At the r2SCAN+rVV10 and HSE06 level, Ba2 Bi1 Fe1 S5 (Pnma, orthorhombic) shows an electronic permittivity of 6.20, an ionic permittivity of 8.07, a refractive index of 2.49, a birefringence of 0.044, a reflectance below the gap of 0.182 and an electronic polarisability of 36.0 Å³ per formula unit.

At the r2SCAN meta-GGA level, Cu1 Mg4 O5 (C2/m, monoclinic) (evaluated at temperature T = 600 K) shows a lattice thermal conductivity of 8.0 W/(m K), an isotopically pure lattice thermal conductivity of 8.0 W/(m K), a lattice thermal conductivity in 100 nm grains of 5.3 W/(m K), a lattice thermal diffusivity of 1.9 mm²/s, an isochoric heat capacity of 4.10 MJ/(m³ K) and a heat capacity weighted anharmonic linewidth percent of frequency of 3.5.